DFT results

## hafnon (HfSiO₄), H at an interstitial site adjacent to a P substitutional on Si, lowest-energy configuration for each charge state
r2SCAN results
remark: the pair may not be bound; not checked against measurements
transition level above valence band (+2/0): 3.35 eV
pressure coefficient of the transition level's height above the valence band (+2/0): -3 meV/GPa
pressure coefficient of the transition level's depth below the conduction band (+2/0): 28 meV/GPa

## ZrO2 [P42/nmc], Zn on Zr's site
DD-RSH-CAM results
transition level above valence band (+1/0): 1.68 eV
transition level below conduction band (+1/0): 4.98 eV
transition level above valence band (0/-2): 2.31 eV
transition level below conduction band (0/-2): 4.36 eV

## greenockite (CdS), La substitutional on Cd
HSE06 + a hydrogenic model with r2SCAN's band mass results
remark: less sure for a partly filled d or f shell; this method missed its lab check
transition level above valence band (+1/0): 2.20 eV
transition level below conduction band (+1/0): 0.03 eV

## intralayer interstitial Pd in free-standing monolayer WSe₂ (2H phase)
r2SCAN+rVV10 results
remark: the same atoms are lower as another defect; such values missed their lab check
transition level above valence band (+2/+1): -0.40 eV
transition level below conduction band (+2/+1): 2.10 eV
transition level relative to the vacuum level (+2/+1): -5.74 eV
transition level above valence band (+1/0): 0.46 eV
transition level below conduction band (+1/0): 1.24 eV
transition level relative to the vacuum level (+1/0): -4.88 eV